crystal  symmetry  system  method  remark  result
potassium hexabromoiridate (K2IrBr6)  #12  (001) facet, 17.8-Å-thick slab  HSE06 hybrid DFT  doubtful  calculated band-gap energy 0.84 eV
Y4ON  F222  -  DFT-LDA  doubtful: it includes the strain energy of another functional's geometry  mixing energy relative to Y2O and Y2N in the I41/amd structure -11.16 meV per atom
LaNiGe3  I4mm  (100) surface, 4.4 Å film  PBEsol+DMFT  -  maximum dynamically screened moment of a d shell in the paramagnetic state 0.068 μB; largest instantaneous d-shell moment m_inst 0.994 μB; quasiparticle mass renormalisation 1.131
TiGaAl  I41/amd  (001) surface, 6.0 Å film  r²SCAN+SOC  -  surface energy 1.75 J/m^2